DFT results

Calculations on a freestanding sheet of molybdenum(IV) sulfide (ε_biax = +1.2% in plane) with DFT-LDA yield an ionization potential (IP) of 5.94 eV.
With rSCAN, we obtain for a freestanding sheet of SnPtS4 an ionization potential (IP) of 6.43 eV.
Calculations on a freestanding sheet of Bi3SbTe6 with HSE06@PBE yield an ionization potential (IP) of 5.43 eV.
With GGA-PBEsol, we obtain for a freestanding sheet of WSSe (ε_biax = -1.5% in plane) (remark: doubtful) an ionization potential (IP) of 5.04 eV.
Calculations on a sheet of SnMgO2 with GGA-PBE (remark: doubtful) yield an ionization potential (IP) of 3.71 eV.
With DFT-LDA, we obtain for a freestanding sheet of tin(II) selenide an ionization potential (IP) of 4.34 eV.
Calculations on a freestanding sheet of indium(II) sulfide (εxx = +2.4%, other strain components zero, x ∥ shortest lattice vector) with HSE yield an ionization potential (IP) of 6.84 eV.
With r²SCAN, we obtain for a sheet of Hf2S3Se an ionization potential (IP) of 6.26 eV.